Within PET-OMat-S+D3(BJ) (machine-learned potential), CdBeSeTe [R3m] (remark: without LO-TO splitting) is found to have a top zone-centre optical mode of 459 cm^-1.
tetragonal neptunium (Np) [P4/nmm, No. 129] (under biaxial strain of +2% in the (001) plane) was studied in CHGNet 0.3.0 (machine-learned potential) (remark: doubtful: it relaxed to a cell whose proportions differ from the given one's by over 8%; without LO-TO splitting), where its top zone-centre optical mode equals 135 cm^-1.
Within r2SCAN, orthorhombic TiMnCoPt [Pmmm, No. 47] (remark: doubtful: it relaxed to a cell whose proportions differ from the given one's by over 8%; without LO-TO splitting) is found to have a top zone-centre optical mode of 278 cm^-1.
Within SevenNet-0 (machine-learned potential), cubic SrGeBr6 [Fm-3m, No. 225] (remark: without LO-TO splitting) is found to have a top zone-centre optical mode of 220 cm^-1.
Within SevenNet-l3i5 (machine-learned potential), Ti6W5Al [Immm] (remark: without LO-TO splitting) is found to have a top zone-centre optical mode of 314 cm^-1.
orthorhombic LuMoFe [Imma, No. 74] was studied in SevenNet-0 (machine-learned potential) (remark: without LO-TO splitting), where its top zone-centre optical mode equals 241 cm^-1.
Within PET-OMat-S+D3(BJ) (machine-learned potential), triclinic C15H10O2 [P-1, No. 2] (at 2 gigapascals) (remark: without LO-TO splitting) is found to have a top zone-centre optical mode of 3177 cm^-1.
CoCu5Ni2 [I4/mmm] was studied in SevenNet-l3i5 (machine-learned potential) (remark: without LO-TO splitting), where its top zone-centre optical mode equals 274 cm^-1.
Within r2SCAN+D3(BJ), triclinic C22H12N2O2S [P-1, No. 2] (at 4 gigapascals) (remark: doubtful: the cell isn't fully relaxed; without LO-TO splitting) is found to have a top zone-centre optical mode of 3300 cm^-1.
monoclinic Ge3S4Te2 [C2/m, No. 12] was studied in rVV10 (remark: without LO-TO splitting), where its top zone-centre optical mode equals 323 cm^-1.
Within MACE-MPA-0 (machine-learned potential), tetragonal PbZnTe2 [P4/mmm, No. 123] (remark: without LO-TO splitting) is found to have a top zone-centre optical mode of 107 cm^-1.
Within PET-MAD-S 1.6 (machine-learned potential), rhombohedral Sr4N2FBr [R-3m, No. 166] (remark: without LO-TO splitting) is found to have a top zone-centre optical mode of 460 cm^-1.
Within rVV10, monoclinic C22H14N2 [P21/c, No. 14] (at 3 gigapascals) (remark: without LO-TO splitting) is found to have a top zone-centre optical mode of 3424 cm^-1.
Within PET-MAD-S 1.6 (machine-learned potential), orthorhombic TaRuAl [Amm2, No. 38] (remark: without LO-TO splitting) is found to have a top zone-centre optical mode of 513 cm^-1.
Within PET-MAD-S 1.6 (machine-learned potential), tetragonal AuCu2Mg [I-4m2, No. 119] (remark: without LO-TO splitting) is found to have a top zone-centre optical mode of 286 cm^-1.
Within r2SCAN+D3(BJ), monoclinic C4H8N2OS [P21/c, No. 14] (at 2 gigapascals) (remark: without LO-TO splitting) is found to have a top zone-centre optical mode of 3541 cm^-1.